DFT results

Task: estimate the r2SCAN meta-GGA result for Hg2SeTe in P3m1 (+2.25% uniaxial strain along [1-100]).
Answer: volume 33 Å³/atom

Task: estimate the GGA-PBEsol result for Cs4OI2 in I4/mmm.
Answer: density 4.173 g/cm³, mean distance to the nearest neighbour 3.140 Å, lattice constant a 5.828 Å, lattice constant c 18.78 Å and mean distance from the Cs site to its first shell of neighbours 2.864 Å

Q: What does r2SCAN meta-GGA give for WNb$_2$Al$_9$ in Fmmm?
A: The density of states within about 0.4 eV of the Fermi level is 0.310 states/eV per atom.

Task: estimate the GGA-PBEsol result for MgZnSeTe in R3m ((0001)-plane biaxial strain: -1.6%).
Answer: energy relative to the unstrained cell 4.696 meV/atom and mean in-plane stress, positive in tension -1.581 GPa

Q: What does r2SCAN meta-GGA give for Y2C3N6 in C2/m?
A: The electron effective mass is 0.80 m_e.

Q: What does PET-OMat-S (machine-learned potential) give for WMoAl$_{10}$ in P312?
A: The shear modulus (Hill average) is 100.8 GPa, the Young's modulus (Hill average) is 244.8 GPa, the elastic constant C11 is 258.3 GPa, the elastic constant C12 is 73.92 GPa, the elastic constant C13 is 81.71 GPa and the elastic constant C33 is 296.6 GPa.

Q: What does r2SCAN meta-GGA give for Mg$_3$ZnO$_4$ in P$\bar{4}$3m (at 8 GPa)?
A: The volume is 11 Å³/atom.

Task: estimate the SOGGA result for CaZn$_3$V$_2$O$_8$ in R$\bar{3}$m.
Answer: largest spin moment on one atom 0.935 μB and energy of mixing from Ca2VO4 and Zn2VO4 in the Fd-3m structure 13.58 meV/atom